First-principles data

Crystal  System  Method  Remark  Result
an O vacancy with added 2 F near the interface of monoclinic HfO2(001) on amorphous SiO2  2.5 Å into the monoclinic HfO2 from interface 1  HSE06  one site in one model  total spin magnetic moment (q = 0) 0.00 Bohr magnetons
Si vacancy near the nitrided SiO2/4H-SiC interfaces on both polar faces  1.3 Å into the 4H-SiC from interface 2, the C face, (000-1), of 4H-SiC against nitrided SiO2, at a site bonded to 2 C + 2 N  HSE06  one site in one model; the defect moves or rebonds away from this site  total spin magnetic moment (q = +1) 1 Bohr magnetons; min. N-C distance across vacancy (charge state +1) 1.49 Å; largest local magnetic moment by Hirshfeld analysis, on C, charge state +1 0.43 Bohr magnetons
a Si dangling bond (backed by three Si) with added O near the interface of HfSiO4 on Si(001)  0.6 Å into the Si from interface 2, the lower (001) face of Si against HfSiO4  HSE06  one site in one model; the passivant also bonds to other atoms; the defect moves or rebonds away from this site; its rebonding leaves an atom further out short of a bond  total spin magnetic moment (q = +1) 0.00 Bohr magnetons; length of the shortest bond formed by the O atom, with Si, charge state +1 1.573 Å; Q(O) from IAO analysis, charge state +1 -0.83 e